First-principles data

formula  symmetry  system  theory  result  experimental value
Ti2V3Mo  R-3m  -  optB88-vdW  atomic volume 15.3 Å³ per atom  -
Co2 Ta1 Y2  Immm  +3% biaxial strain in the (001) plane  optB86b-vdW  electronic DOS in a window of about ±0.2 eV centered on the Fermi energy 0.955 states/eV per atom  -
antifluorite magnesium silicide  -  -  r²SCAN  lattice parameter a 6.328 Å; calculated density 2.010 g/cm^3; mean nearest-neighbour distance 2.740 Å  a = 6.351 Å (β, cubic, precipitate phase in Al-Mg-Si alloys), density 1.94 g/cm³ (cubic, 298 K)
CmO₂  Fm-3m  -1% biaxial strain in the (111) plane  r²SCAN  magnetization M 2.00 μB per atom  -